We ran RPBE on monoclinic InGa (No. 12) and found that its ΔE_f is 0.0 eV atom⁻¹.

When rhombohedral InGaAl₂O₆ (No. 146) (+1% biaxial strain parallel to (0001)) is calculated with PBE0@PBE, the computed E_gap is 5.1 eV.